According to rev-vdW-DF2, Sr2TeBr2 (space group R-3m, #166) has a mean electron effective mass of 0.59 electron masses.
According to TASK, Ga2Al4P3Sb3 (space group P-4m2, #115) has a mean electron effective mass of 0.23 electron masses.